Computed values

With PBEsol on r2SCAN+rVV10 geometries, we obtain for a free-standing (101) film of 6 cation layers cut from rutile (P42/mnm) TiO2 (2×1 cell, with 7 H2O taken up on each face per 50 Å² cell) (remark: not checked against measurements; these methods wrongly put other TiO2 phases below rutile) a relative energy (bulk P42/mnm rutile plus free H2O at 0 K taken as zero) of -265.8 meV per cation.